{"compound": "L12 Ag3In", "system": "at the r2SCAN equilibrium geometry", "method": "PBEsol + Boltzmann transport with a constant mean free path", "remark": "the same calculation in r2SCAN missed its lab check", "ordinary weak-field Hall coefficient at 295 K (negative if electron-like) [×10⁻¹⁰ m³/C]": 0.018}
{"compound": "Pd5B2", "space_group": "C2/c, no. 15", "system": "r2SCAN-relaxed structure, b < c < a", "method": "PBEsol + Boltzmann transport with a constant relaxation time", "remark": "the same calculation in r2SCAN missed its lab check on Hall coefficients for a constant mean free path; a component's sign depends on the scattering that is assumed", "ordinary weak-field Hall coefficient at 295 K (negative if electron-like) (averaged over directions) [×10⁻¹⁰ m³/C]": 1.31}
{"compound": "HfSb", "space_group": "P2_13, no. 198", "system": "at the r2SCAN equilibrium geometry", "method": "r2SCAN + Boltzmann transport with a constant relaxation time", "remark": "this method missed its lab check on Hall coefficients for a constant mean free path; the mean Hall coefficient's sign depends on the scattering that is assumed", "ordinary weak-field Hall coefficient at 295 K (negative if electron-like) [×10⁻¹⁰ m³/C]": -0.521}
{"compound": "marcasite-type nickel diarsenide", "system": "crystal structure from r2SCAN, cell edges c, a, b in order of increasing length", "method": "r2SCAN + Boltzmann transport with a constant relaxation time", "remark": "this method missed its lab check on Hall coefficients for a constant mean free path; the mean Hall coefficient's sign depends on the scattering that is assumed", "ordinary weak-field Hall coefficient at 295 K (negative if electron-like) (field along a) [×10⁻¹⁰ m³/C]": 3.02, "ordinary weak-field Hall coefficient at 295 K (negative if electron-like) (field along b) [×10⁻¹⁰ m³/C]": 1.81, "ordinary weak-field Hall coefficient at 295 K (negative if electron-like) (field along c) [×10⁻¹⁰ m³/C]": -2.50, "ordinary weak-field Hall coefficient at 295 K (negative if electron-like) (averaged over directions) [×10⁻¹⁰ m³/C]": 0.778}
{"compound": "Y2Au2In", "space_group": "P4/mbm", "system": "r2SCAN structure", "method": "PBEsol + Boltzmann transport with a constant relaxation time", "remark": "the same calculation in r2SCAN missed its lab check on Hall coefficients for a constant mean free path; the mean Hall coefficient's sign depends on the scattering that is assumed; so anisotropic that a polycrystal's value can lie far from the mean", "ordinary weak-field Hall coefficient at 295 K (negative if electron-like) (field along a) [×10⁻¹⁰ m³/C]": -0.794, "ordinary weak-field Hall coefficient at 295 K (negative if electron-like) (field along c) [×10⁻¹⁰ m³/C]": -2.21, "ordinary weak-field Hall coefficient at 295 K (negative if electron-like) (averaged over directions) [×10⁻¹⁰ m³/C]": -1.27}
{"compound": "IrIn3", "space_group": "P4_2/mnm, no. 136", "system": "at the r2SCAN equilibrium geometry", "method": "HSE06 + Boltzmann transport with a constant mean free path", "remark": "the same calculation in r2SCAN missed its lab check; the mean Hall coefficient's sign depends on the scattering that is assumed", "ordinary weak-field Hall coefficient at 295 K (negative if electron-like) (field along a) [×10⁻¹⁰ m³/C]": 15.0, "ordinary weak-field Hall coefficient at 295 K (negative if electron-like) (field along c) [×10⁻¹⁰ m³/C]": -20.4, "ordinary weak-field Hall coefficient at 295 K (negative if electron-like) (averaged over directions) [×10⁻¹⁰ m³/C]": 3.23}
{"compound": "CsCl-type LiTl", "system": "at the r2SCAN equilibrium geometry", "method": "r2SCAN + SOC + Boltzmann transport with a constant mean free path", "remark": "the same calculation in r2SCAN missed its lab check", "ordinary weak-field Hall coefficient at 295 K (negative if electron-like) [×10⁻¹⁰ m³/C]": -0.323}
{"compound": "Lu2MgGe2", "space_group": "P4/mbm, no. 127", "system": "at the r2SCAN equilibrium geometry", "method": "LAK + Boltzmann transport with a constant mean free path", "remark": "the same calculation in r2SCAN missed its lab check", "ordinary weak-field Hall coefficient at 295 K (negative if electron-like) (field along a) [×10⁻¹⁰ m³/C]": -2.33, "ordinary weak-field Hall coefficient at 295 K (negative if electron-like) (field along c) [×10⁻¹⁰ m³/C]": 15.3, "ordinary weak-field Hall coefficient at 295 K (negative if electron-like) (averaged over directions) [×10⁻¹⁰ m³/C]": 3.54}
{"compound": "ZrTiTe4", "space_group": "P2/m, no. 10", "system": "r2SCAN-relaxed structure, b < c < a", "method": "PBEsol + Boltzmann transport with a constant relaxation time", "remark": "the same calculation in r2SCAN missed its lab check on Hall coefficients for a constant mean free path; without dispersion, so weakly bound layers or chains may lie too far apart; so anisotropic that a polycrystal's value can lie far from the mean", "ordinary weak-field Hall coefficient at 295 K (negative if electron-like) (averaged over directions) [×10⁻¹⁰ m³/C]": 6.20}
{"compound": "B2 AuZn", "space_group": "Pm-3m, no. 221", "system": "at the r2SCAN equilibrium geometry", "method": "LAK + Boltzmann transport with a constant mean free path", "remark": "the same calculation in r2SCAN missed its lab check; the lattice has imaginary phonons at 295 K in one or more functionals", "ordinary weak-field Hall coefficient at 295 K (negative if electron-like) [×10⁻¹⁰ m³/C]": 0.424}
{"compound": "CsCl-type ScIr", "system": "at the r2SCAN equilibrium geometry", "method": "PBEsol + Boltzmann transport with a constant relaxation time", "remark": "the same calculation in r2SCAN missed its lab check on Hall coefficients for a constant mean free path", "ordinary weak-field Hall coefficient at 295 K (negative if electron-like) [×10⁻¹⁰ m³/C]": 8.13}
{"compound": "NiAs-type PtSb", "space_group": "P6_3/mmc, no. 194", "system": "at the r2SCAN equilibrium geometry", "method": "LAK + Boltzmann transport with a constant mean free path", "remark": "the same calculation in r2SCAN missed its lab check", "ordinary weak-field Hall coefficient at 295 K (negative if electron-like) (field along a) [×10⁻¹⁰ m³/C]": -1.08, "ordinary weak-field Hall coefficient at 295 K (negative if electron-like) (field along c) [×10⁻¹⁰ m³/C]": -2.52, "ordinary weak-field Hall coefficient at 295 K (negative if electron-like) (averaged over directions) [×10⁻¹⁰ m³/C]": -1.56}
{"compound": "PdGa5", "space_group": "I4/mcm, no. 140", "system": "at the r2SCAN equilibrium geometry", "method": "r2SCAN + Boltzmann transport with a constant mean free path", "remark": "this method missed its lab check; the bands' parts of the mean Hall coefficient nearly cancel, so unequal scattering could change even its sign; so anisotropic that a polycrystal's value can lie far from the mean", "ordinary weak-field Hall coefficient at 295 K (negative if electron-like) (field along a) [×10⁻¹⁰ m³/C]": 2.79, "ordinary weak-field Hall coefficient at 295 K (negative if electron-like) (field along c) [×10⁻¹⁰ m³/C]": 1.68, "ordinary weak-field Hall coefficient at 295 K (negative if electron-like) (averaged over directions) [×10⁻¹⁰ m³/C]": 2.42}
{"compound": "Zr2Ga3", "space_group": "Fdd2", "system": "r2SCAN structure, axes c < a < b", "method": "r2SCAN + SOC + Boltzmann transport with a constant mean free path", "remark": "the same calculation in r2SCAN missed its lab check", "ordinary weak-field Hall coefficient at 295 K (negative if electron-like) (field along a) [×10⁻¹⁰ m³/C]": 3.46, "ordinary weak-field Hall coefficient at 295 K (negative if electron-like) (field along b) [×10⁻¹⁰ m³/C]": 1.28, "ordinary weak-field Hall coefficient at 295 K (negative if electron-like) (field along c) [×10⁻¹⁰ m³/C]": 9.13, "ordinary weak-field Hall coefficient at 295 K (negative if electron-like) (averaged over directions) [×10⁻¹⁰ m³/C]": 4.62}
{"compound": "MoTe2 (molybdenum ditelluride)", "space_group": "P2_1/m, no. 11", "system": "r2SCAN-optimized geometry with lattice parameters b < a < c", "method": "HSE06 + Boltzmann transport with a constant mean free path", "remark": "the same calculation in r2SCAN missed its lab check; without dispersion, so weakly bound layers or chains may lie too far apart; its Fermi surface is small, so slight doping could change this greatly; so anisotropic that a polycrystal's value can lie far from the mean", "ordinary weak-field Hall coefficient at 295 K (negative if electron-like) (averaged over directions) [×10⁻¹⁰ m³/C]": -82.4}
{"compound": "LaMgAg", "space_group": "P-62m, no. 189", "system": "at the r2SCAN equilibrium geometry", "method": "r2SCAN + Boltzmann transport with a constant mean free path", "remark": "this method missed its lab check", "ordinary weak-field Hall coefficient at 295 K (negative if electron-like) (field along a) [×10⁻¹⁰ m³/C]": 0.064, "ordinary weak-field Hall coefficient at 295 K (negative if electron-like) (field along c) [×10⁻¹⁰ m³/C]": 5.87, "ordinary weak-field Hall coefficient at 295 K (negative if electron-like) (averaged over directions) [×10⁻¹⁰ m³/C]": 2.00}
{"compound": "CaPtAl", "space_group": "Pnma, no. 62", "system": "r2SCAN-optimized geometry with lattice parameters b < a < c", "method": "r2SCAN + Boltzmann transport with a constant relaxation time", "remark": "this method missed its lab check on Hall coefficients for a constant mean free path; the mean Hall coefficient's sign depends on the scattering that is assumed; so anisotropic that a polycrystal's value can lie far from the mean", "ordinary weak-field Hall coefficient at 295 K (negative if electron-like) (field along a) [×10⁻¹⁰ m³/C]": 4.11, "ordinary weak-field Hall coefficient at 295 K (negative if electron-like) (field along b) [×10⁻¹⁰ m³/C]": -0.595, "ordinary weak-field Hall coefficient at 295 K (negative if electron-like) (field along c) [×10⁻¹⁰ m³/C]": 2.81, "ordinary weak-field Hall coefficient at 295 K (negative if electron-like) (averaged over directions) [×10⁻¹⁰ m³/C]": 2.11}
{"compound": "ScBe5", "space_group": "P6/mmm, no. 191", "system": "at the r2SCAN equilibrium geometry", "method": "LAK + Boltzmann transport with a constant relaxation time", "remark": "the same calculation in r2SCAN missed its lab check on Hall coefficients for a constant mean free path", "ordinary weak-field Hall coefficient at 295 K (negative if electron-like) (field along a) [×10⁻¹⁰ m³/C]": 2.12, "ordinary weak-field Hall coefficient at 295 K (negative if electron-like) (field along c) [×10⁻¹⁰ m³/C]": 0.806, "ordinary weak-field Hall coefficient at 295 K (negative if electron-like) (averaged over directions) [×10⁻¹⁰ m³/C]": 1.68}
{"compound": "Hf5Rh2In4", "space_group": "Pbam, no. 55", "system": "crystal structure from r2SCAN, cell edges c, a, b in order of increasing length", "method": "r2SCAN + Boltzmann transport with a constant relaxation time", "remark": "this method missed its lab check on Hall coefficients for a constant mean free path; the mean Hall coefficient's sign depends on the scattering that is assumed; may not be converged; so anisotropic that a polycrystal's value can lie far from the mean", "ordinary weak-field Hall coefficient at 295 K (negative if electron-like) (field along a) [×10⁻¹⁰ m³/C]": -2.53, "ordinary weak-field Hall coefficient at 295 K (negative if electron-like) (field along b) [×10⁻¹⁰ m³/C]": -1.57, "ordinary weak-field Hall coefficient at 295 K (negative if electron-like) (field along c) [×10⁻¹⁰ m³/C]": 6.78, "ordinary weak-field Hall coefficient at 295 K (negative if electron-like) (averaged over directions) [×10⁻¹⁰ m³/C]": 0.893}
{"compound": "Co2Si-type Pd2Sn", "system": "r2SCAN-optimized geometry with lattice parameters b < a < c", "method": "HSE06 + Boltzmann transport with a constant mean free path", "remark": "the same calculation in r2SCAN missed its lab check; a component's sign depends on the scattering that is assumed", "ordinary weak-field Hall coefficient at 295 K (negative if electron-like) (field along a) [×10⁻¹⁰ m³/C]": -0.945, "ordinary weak-field Hall coefficient at 295 K (negative if electron-like) (field along b) [×10⁻¹⁰ m³/C]": -2.17, "ordinary weak-field Hall coefficient at 295 K (negative if electron-like) (field along c) [×10⁻¹⁰ m³/C]": -0.268, "ordinary weak-field Hall coefficient at 295 K (negative if electron-like) (averaged over directions) [×10⁻¹⁰ m³/C]": -1.13}
{"compound": "ScRh3Si7", "space_group": "R-3c, no. 167", "system": "at the r2SCAN equilibrium geometry", "method": "r2SCAN + Boltzmann transport with a constant mean free path", "remark": "this method missed its lab check; the mean Hall coefficient's sign depends on the scattering that is assumed; so anisotropic that a polycrystal's value can lie far from the mean", "ordinary weak-field Hall coefficient at 295 K (negative if electron-like) (field along a) [×10⁻¹⁰ m³/C]": -18.3, "ordinary weak-field Hall coefficient at 295 K (negative if electron-like) (field along c) [×10⁻¹⁰ m³/C]": -21.8, "ordinary weak-field Hall coefficient at 295 K (negative if electron-like) (averaged over directions) [×10⁻¹⁰ m³/C]": -19.5}
{"compound": "NbNiTe5", "space_group": "Cmcm", "system": "r2SCAN structure, axes a < b < c", "method": "HSE06 + Boltzmann transport with a constant mean free path", "remark": "the same calculation in r2SCAN missed its lab check; without dispersion, so weakly bound layers or chains may lie too far apart; a component's sign depends on the scattering that is assumed; so anisotropic that a polycrystal's value can lie far from the mean", "ordinary weak-field Hall coefficient at 295 K (negative if electron-like) (field along a) [×10⁻¹⁰ m³/C]": -36.5, "ordinary weak-field Hall coefficient at 295 K (negative if electron-like) (field along b) [×10⁻¹⁰ m³/C]": 4.03, "ordinary weak-field Hall coefficient at 295 K (negative if electron-like) (field along c) [×10⁻¹⁰ m³/C]": 3.60, "ordinary weak-field Hall coefficient at 295 K (negative if electron-like) (averaged over directions) [×10⁻¹⁰ m³/C]": -9.62}
{"compound": "Hf2PdH2", "space_group": "I4/mmm, no. 139", "system": "at the r2SCAN equilibrium geometry", "method": "r2SCAN + SOC + Boltzmann transport with a constant relaxation time", "remark": "the same calculation in r2SCAN missed its lab check on Hall coefficients for a constant mean free path; a component's sign depends on the scattering that is assumed", "ordinary weak-field Hall coefficient at 295 K (negative if electron-like) (field along a) [×10⁻¹⁰ m³/C]": -1.20, "ordinary weak-field Hall coefficient at 295 K (negative if electron-like) (field along c) [×10⁻¹⁰ m³/C]": 0.414, "ordinary weak-field Hall coefficient at 295 K (negative if electron-like) (averaged over directions) [×10⁻¹⁰ m³/C]": -0.659}
{"compound": "PtSn4", "space_group": "Ccce, no. 68", "system": "crystal structure from r2SCAN, cell edges c, a, b in order of increasing length", "method": "HSE06 + Boltzmann transport with a constant mean free path", "remark": "the same calculation in r2SCAN missed its lab check; a component's sign depends on the scattering that is assumed", "ordinary weak-field Hall coefficient at 295 K (negative if electron-like) (field along a) [×10⁻¹⁰ m³/C]": -4.34, "ordinary weak-field Hall coefficient at 295 K (negative if electron-like) (field along b) [×10⁻¹⁰ m³/C]": 8.50, "ordinary weak-field Hall coefficient at 295 K (negative if electron-like) (field along c) [×10⁻¹⁰ m³/C]": 3.81, "ordinary weak-field Hall coefficient at 295 K (negative if electron-like) (averaged over directions) [×10⁻¹⁰ m³/C]": 2.65}
{"compound": "IrSn2", "space_group": "Fm-3m, no. 225", "system": "at the r2SCAN equilibrium geometry", "method": "HSE06 + Boltzmann transport with a constant relaxation time", "remark": "the same calculation in r2SCAN missed its lab check on Hall coefficients for a constant mean free path", "ordinary weak-field Hall coefficient at 295 K (negative if electron-like) [×10⁻¹⁰ m³/C]": 2.51}
{"compound": "C15 CuBe2", "system": "at the r2SCAN equilibrium geometry", "method": "r2SCAN + Boltzmann transport with a constant mean free path", "remark": "this method missed its lab check; the mean Hall coefficient's sign depends on the scattering that is assumed; the bands' parts of the mean Hall coefficient nearly cancel, so unequal scattering could change even its sign", "ordinary weak-field Hall coefficient at 295 K (negative if electron-like) [×10⁻¹⁰ m³/C]": 0.471}
{"compound": "CsHgBr3", "space_group": "Pm-3m, no. 221", "system": "at the r2SCAN equilibrium geometry", "method": "LAK + Boltzmann transport with a constant mean free path", "remark": "the same calculation in r2SCAN missed its lab check; without dispersion, so weakly bound layers or chains may lie too far apart; its Fermi surface is small, so slight doping could change this greatly; the mean Hall coefficient's sign depends on the scattering that is assumed", "ordinary weak-field Hall coefficient at 295 K (negative if electron-like) [×10⁻¹⁰ m³/C]": 113}
{"compound": "Lu2CoGa8", "space_group": "P4/mmm, no. 123", "system": "at the r2SCAN equilibrium geometry", "method": "r2SCAN + Boltzmann transport with a constant relaxation time", "remark": "this method missed its lab check on Hall coefficients for a constant mean free path; so anisotropic that a polycrystal's value can lie far from the mean", "ordinary weak-field Hall coefficient at 295 K (negative if electron-like) (field along a) [×10⁻¹⁰ m³/C]": -1.23, "ordinary weak-field Hall coefficient at 295 K (negative if electron-like) (field along c) [×10⁻¹⁰ m³/C]": -3.40, "ordinary weak-field Hall coefficient at 295 K (negative if electron-like) (averaged over directions) [×10⁻¹⁰ m³/C]": -1.95}
{"compound": "Pt2Sn3", "space_group": "P6_3/mmc, no. 194", "system": "at the r2SCAN equilibrium geometry", "method": "r2SCAN + Boltzmann transport with a constant relaxation time", "remark": "this method missed its lab check on Hall coefficients for a constant mean free path; so anisotropic that a polycrystal's value can lie far from the mean", "ordinary weak-field Hall coefficient at 295 K (negative if electron-like) (field along a) [×10⁻¹⁰ m³/C]": 2.27, "ordinary weak-field Hall coefficient at 295 K (negative if electron-like) (field along c) [×10⁻¹⁰ m³/C]": 1.56, "ordinary weak-field Hall coefficient at 295 K (negative if electron-like) (averaged over directions) [×10⁻¹⁰ m³/C]": 2.03}
{"compound": "LaAlGe (lanthanum aluminum germanide)", "space_group": "I4_1md, no. 109", "system": "at the r2SCAN equilibrium geometry", "method": "r2SCAN + SOC + Boltzmann transport with a constant relaxation time", "remark": "the same calculation in r2SCAN missed its lab check on Hall coefficients for a constant mean free path", "ordinary weak-field Hall coefficient at 295 K (negative if electron-like) (field along a) [×10⁻¹⁰ m³/C]": 9.08, "ordinary weak-field Hall coefficient at 295 K (negative if electron-like) (field along c) [×10⁻¹⁰ m³/C]": 76.4, "ordinary weak-field Hall coefficient at 295 K (negative if electron-like) (averaged over directions) [×10⁻¹⁰ m³/C]": 31.5}
{"compound": "RbCu4Se3", "space_group": "P4/mmm, no. 123", "system": "at the r2SCAN equilibrium geometry", "method": "HSE06 + Boltzmann transport with a constant relaxation time", "remark": "the same calculation in r2SCAN missed its lab check on Hall coefficients for a constant mean free path; so anisotropic that a polycrystal's value can lie far from the mean", "ordinary weak-field Hall coefficient at 295 K (negative if electron-like) (field along a) [×10⁻¹⁰ m³/C]": 11.3, "ordinary weak-field Hall coefficient at 295 K (negative if electron-like) (field along c) [×10⁻¹⁰ m³/C]": 4.66, "ordinary weak-field Hall coefficient at 295 K (negative if electron-like) (averaged over directions) [×10⁻¹⁰ m³/C]": 9.08}
{"compound": "Mg2Cu", "space_group": "Fddd, no. 70", "system": "r2SCAN-optimized geometry with lattice parameters a < b < c", "method": "PBEsol + Boltzmann transport with a constant mean free path", "remark": "the same calculation in r2SCAN missed its lab check", "ordinary weak-field Hall coefficient at 295 K (negative if electron-like) (field along a) [×10⁻¹⁰ m³/C]": 1.22, "ordinary weak-field Hall coefficient at 295 K (negative if electron-like) (field along b) [×10⁻¹⁰ m³/C]": 0.640, "ordinary weak-field Hall coefficient at 295 K (negative if electron-like) (field along c) [×10⁻¹⁰ m³/C]": -3.27, "ordinary weak-field Hall coefficient at 295 K (negative if electron-like) (averaged over directions) [×10⁻¹⁰ m³/C]": -0.471}